With r2SCAN with HSE06's shift, we obtain for SiO2–CaO glass (62 mol% SiO2, 38 mol% CaO) (remark: a learned potential made the glass) a computed Tauc gap of 6.49 eV and a refractive index at 633 nm of 1.597.

With r2SCAN with HSE06's shift, we obtain for Al2O3–P2O5 glass (75 mol% Al2O3, 25 mol% P2O5) (remark: a learned potential made the glass) a computed Tauc gap of 6.36 eV and a refractive index at 633 nm of 1.612.